Simulation summary

crystal & space group & method & result \\
\hline
ordered Cs$_{0.5}$Rb$_{0.5}$O$_3$Br & R3m & r2SCAN & hole effective mass (harmonic mean over directions) 2.142 mₑ; mixing enthalpy with respect to R3m RbO$_3$Br and R3m CsO$_3$Br 4.692 meV/atom \\
MgZn$_2$SSe$_2$ & I$\bar{4}$m2 & PBE+D4 & hole effective mass (harmonic mean over directions) 0.342 mₑ \\